DFT results

DFT (r2SCAN) predicts that ScSiS3 in C2/m, #12 has a density ρ of 2.52 g/cc, a decomposition energy (negative if stable) of 46 meV atom⁻¹ and a cohesive energy of 4.91 eV/atom.

r2SCAN+rVV10 predicts that RhBe7Hg32Se40 in P-4, #81 has a shear modulus G of 17 GPa and a modulus of elasticity in tension of 46 GPa.

DFT (r2SCAN) predicts that YBi3As4O16 in P-4, #81 has a high-frequency dielectric constant ε∞ (r2SCAN) of 4.64.

DD-RSH-CAM with spin-orbit coupling gives AgSr2Li2AsTe2 in P63/mmc, #194 a calculated difference between the lowest direct and fundamental band gaps (E_dir − Eg) in DD-RSH-CAM of 0.00 eV.

DFT (r2SCAN) gives PuBO3 in R-3c, #167 a calculated min. direct gap of 0.72 eV.

r2SCAN+rVV10 gives Pb2AlHf4N2 in P-6m2, #187 (ISPIN = 1) a density ρ of 11.66 g/cc, a cohesive energy of 6.11 eV/atom and a N(EF) of 0.305 per eV per atom.

r2SCAN+rVV10 gives the Li2KSbTe4 (101) surface in I-42m, #121 an ionization potential (IP) of 4.6 eV.

DFT (PBEsol) predicts that NaLi5Co8Al10 in P4mm has a net magnetic moment μ of 0.0 μB per atom.

DFT (r2SCAN) gives Ga35CdN36 in P3m1, #156 a density ρ of 6.14 g/cc, a decomposition energy (negative if stable) of 38 meV atom⁻¹, a cohesive energy of 4.39 eV/atom and a N(EF) of 0.07 per eV per atom.

DFT (r2SCAN) predicts that the TaHfC2 (001) surface in I41/amd, #141 has a surface energy γ of 1.8 J m⁻².

DFT (PBEsol) gives Au4Li2Cs in P4/mmm, #123 a calculated energy band gap of 0.0 eV.

r2SCAN+rVV10 gives SnNb2O6 in C2/c a B0 of 114 GPa.

DFT (r2SCAN) gives SnAl3In4Zn2MgSbN12 in P1, #1 a B0 of 157 GPa.

r2SCAN+rVV10 predicts that the Ir9La4B2 (0001) surface in P-3m1, #164 has a vacuum work function of 2.9 eV.

DFT (r2SCAN) gives the GaMoScGe3 (13-1) surface in C2, #5 a surface energy γ of 1.2 J m⁻².

r2SCAN+rVV10 predicts that GeOsS in P21/c, #14 has a net magnetic moment μ of 0.0 μB per atom.